Task: estimate the r²SCAN result for WRh2Al (P4/mmm).
Answer: ΔE$_{f}$ -0.64 eV/atom

Task: estimate the HSE06 result for SnSi$_{2}$O$_{6}$ (C222, #21) (P2 order with 67% unlike pairs) (remark: doubtful: a label or description may not fit the structure that was computed).
Answer: theoretical bandgap 5.09 eV